crystal, system, functional, remark, result
hydroxylated (110) face of rutile SnO2 with 4.7 terminal OH and 4.7 bridging OH per nm², "reaction O-Ga(NMe2)2* + H2O → O-Ga(NMe2)(OH)* + HNMe2 (co-reactant's ligand exchange; following O-H* + Ga(NMe2)3 → O-Ga(NMe2)2* + HNMe2; the grafted Ga is bonded to one O and one OH of the surface), 1.29 nm² supercell", RPBE//r2SCAN+rVV10, not checked against measurements; other bonds change too; sensitive to the slab's thickness; the reference surface relaxed to a lower form; the starting surface has a lower form; the surface rearranged as it relaxed, "reaction energy ΔE, separated reactants → separated products 0.63 eV; reaction energy from separated reactants to separated products, best site found -0.42 eV; reaction energy excluding product desorption (separated reactants to adsorbed products) -0.27 eV"
amorphous Si3N4 with 4.3 NH2 and 4.3 NH per nm², "etch step (*N)2Si(OH)2 + H2O(g) → (*N)Si(OH)3 + *NH (H2O breaking the Si-N back bond, with a neighbouring group of the surface as the proton's relay; once the site has reacted with 1 H2O), at the Si that starts bonded to O at 1.65, O at 1.66, N at 1.74 and N at 1.74 Å, whose 1.74 Å bond breaks, 1.16 nm² cell", r2SCAN+rVV10, "not checked against measurements; its edge-sharing tetrahedra may be unusually reactive; one patch of a glass that a learned potential made; one site of one small amorphous model; the surface is metastable, as it has a lower form", relative energy of the product (separated reactants = 0) -1.04 eV
borophosphosilicate glass with three B and two P to 14 Si (modelled as Si28B6P4O75), "reaction P-O + HBr → P-Br + H-O of one molecule with one P-O bond, at one 1.58 Å bond picked as typical, with the attacked P bonded to 4 O, and the leaving O to 1 B and 1 P at an angle of 140° to the bond", PBE0-D3(BJ) on r2SCAN+rVV10 geometries, the same calculation in r2SCAN+rVV10 missed its lab check on reaction energies; the glass is a bond-switching model; other bonds change too, overall reaction energy from the free gas molecule and guest-free glass to the product (negative if downhill) 0.55 eV
"surface reaction cyclo[CH(SiH2)CHCHCHCH]* → (Cp)* + SiH2* over the (110) surface of tetragonal MoSi2, Mo/Si-terminated", -, RPBE//rev-vdW-DF2, not checked against measurements, ΔEr (each adsorbed species calculated separately) 0.06 eV
the reaction Rh(CH2CHCH2)3* → Rh(CH2CHCH2)2(CH2CHCH)* + H* on Rh(100), -, RPBE//rev-vdW-DF2, this method puts whole depositions too far uphill; a bond is so stretched that an adsorbate may be little more than its pieces, ΔEr (each adsorbed species calculated separately) -0.33 eV
amorphous-phase As2Se3, "reaction As-Se + HCl → As-Cl + H-Se of one molecule with one As-Se bond, one typical bond, r = 2.42 Å, θ(As–Se–As) = 100°, nearest neighbors of attacked As: 3 Se, of leaving Se: 2 As", r2SCAN+rVV10, this method missed its lab check on reaction energies; a learned potential made the glass, overall reaction energy from the free gas molecule and guest-free glass to the product (negative if downhill) 0.29 eV
the reaction Ru(CH2CHCHCH2)(PhEt)* + O* → Ru(PhEt)* + CH2CHCHCH2O* on Ru(0001), PhEt: ethylbenzene, rev-vdW-DF2, this method puts whole depositions too far uphill; a bond is so stretched that an adsorbate may be little more than its pieces, ΔEr (each adsorbed species calculated separately) 0.32 eV
reaction SiBr* → Br* + Si* on Si-terminated ZrSi2(021) (axes c < a < b), -, rev-vdW-DF2, not checked against measurements, ΔEr (each adsorbed species calculated separately) -0.46 eV